DFT results

When Ti solute atom at the Σ3 (112) symmetric tilt grain boundary about [1-10] in fcc Rh (one solute per 0.71 nm² of GB, occupying the most loosely packed Rh site) is calculated with r²SCAN (remark: this method missed its lab check), the segregation energy ΔE_seg from a bulk Rh substitutional site (negative if bound) is 0.18 eV.